First-principles data

Calculations on CaCl9Cs3Ge2 (space group P-3m1) with r²SCAN+rVV10 shifted to the HSE06 gap yield an E_onset (direct absorption, α = 1/μm) of 3.39 eV, a computed onset–gap separation (E_onset − E_gap) of 0.07 eV, an E_onset (direct absorption, α = 10/μm) of 3.67 eV, a direct absorption coefficient at 589 nm of 0.00 per μm and a photovoltaic efficiency limit of a 0.5 μm film from direct optical transitions of 1.8 %.

With r²SCAN, we obtain for AgAlSe2 (space group R-3m) a main component Vzz of the EFG tensor at Se of 8.50 ×10²¹ V/m² and a (Vxx − Vyy)/Vzz at the Se site of 0.00.

Calculations on O7Rb4Si2Zn (space group P-1) with r²SCAN shifted to the HSE06 gap yield a n(0) of 1.58, a high-frequency dielectric constant ε∞ of 2.49, a refractive index at 589 nm of 1.59, a Δn (long-wavelength limit) of 0.036, a 589 nm birefringence of 0.038 and an Abbe number of 54.

Calculations on AuCuS2Se2 (space group P21/m) with r²SCAN shifted to the HSE06 gap yield a computed onset–gap separation (E_onset − E_gap) of 0.55 eV, an E_onset (direct absorption, α = 10/μm) of 1.70 eV, a direct absorption coefficient at 589 nm of 55 per μm and a photovoltaic efficiency limit of a 0.5 μm film from direct optical transitions of 13.1 %.